Computed values

crystal & symmetry & system & theory & remark & result \\
\hline
Zn$_{2}$Cd$_{3}$MgSe$_{6}$ & P3m1, #156 & +1.6% (11-20) biaxial strain & r2SCAN & - & energy difference ΔE with respect to the unstrained lattice 3.627 meV per atom; mean in-plane stress σ$_{∥}$ (positive = tensile) 1.385 GPa \\
TlPbCsCl$_{6}$ & P312, #149 & +2% (11-20) biaxial strain & LDA & doubtful: it relaxed to a cell whose proportions differ from the given one's by over 8% & energy difference ΔE with respect to the unstrained lattice 0.251 meV per atom; mean in-plane stress σ$_{∥}$ (positive = tensile) 0.058 GPa \\
trigonal HfZrTiS₆ & P3m1 & +1.5% [112̄0] uniaxial strain & r2SCAN+D3(BJ) & - & energy difference ΔE with respect to the unstrained lattice 2.050 meV per atom; σ (uniaxial, tension positive) 2.024 GPa \\
PtTiSi & F-43m, #216 & +0.5% (001) biaxial strain & AM05 & - & energy difference ΔE with respect to the unstrained lattice 0.495 meV per atom; mean in-plane stress σ$_{∥}$ (positive = tensile) 1.092 GPa \\
In$_{4}$N$_{3}$As & P3m1, #156 & uniaxial strain ε = -3.6% along [0001] & HISS & doubtful & energy difference ΔE with respect to the unstrained lattice 13.05 meV per atom \\
CdThNAs & R-3m, #166 & +1.5% [11-20] uniaxial strain, lateral dimensions fixed & SevenNet-0+D3(BJ) (machine-learned potential) & - & energy difference ΔE with respect to the unstrained lattice 1.884 meV per atom; σ (uniaxial, tension positive) 1.921 GPa \\
ordered Cs$_{0.5}$K$_{0.5}$InPb & P4mm, #99 & +1.12% shear, axes [100] and [001] & SOGGA & - & energy difference ΔE with respect to the unstrained lattice 0.083 meV per atom; shear stress 0.064 GPa \\
TiO2(B) & C2/m & +1.5% uniaxial strain along [001], other dimensions held & LDA & - & energy difference ΔE with respect to the unstrained lattice 2.657 meV per atom; σ (uniaxial, tension positive) 4.766 GPa \\
ordered Al$_{0.75}$Ga$_{0.25}$O & P1, #1 & uniaxial strain ε = -1.2% along [001] & PBEsol & - & energy difference ΔE with respect to the unstrained lattice 0.867 meV per atom; σ (uniaxial, tension positive) -1.546 GPa \\
L12 titanium trialuminide & - & +0.5% (001) biaxial strain & PET-MAD-S 1.6 (machine-learned potential) & - & energy difference ΔE with respect to the unstrained lattice 0.350 meV per atom; mean in-plane stress σ$_{∥}$ (positive = tensile) 0.806 GPa \\
rutile SnO2 & P42/mnm & +2.4% uniaxial strain along [100], other dimensions held & PBEsol & - & energy difference ΔE with respect to the unstrained lattice 4.861 meV per atom; σ (uniaxial, tension positive) 5.236 GPa \\
LaCuSi & P63/mmc & -4.5% uniaxial strain along [11-20], other dimensions held & PET-OMat-S (machine-learned potential) & - & energy difference ΔE with respect to the unstrained lattice 20.20 meV per atom; σ (uniaxial, tension positive) -6.894 GPa \\